Computed values

alpha-Al2O3 (R-3c), aluminum self-interstitial (Al_i), charge +1, atom: Al with 6 O at 1.94 to 2.16 Å and 2 Al at 2.18 to 2.40 Å, part of the defect
functional: HSE06 ΔSCF on r2SCAN geometries
remark: such values missed their lab check, which had only other elements
binding-energy shift of the Al 2p photoemission peak from its position in the defect-free material: -1.33 eV

AlN, titanium substitutional on aluminum (Ti_Al), charge +1, atom: Al with 4 N at 1.88 to 1.92 Å, 3.1 Å from the defect
functional: HSE06 ΔSCF on r2SCAN geometries
remark: such values missed their lab check, which had only other elements
binding-energy shift of the Al 2p photoemission peak from its position in the defect-free material: 0.58 eV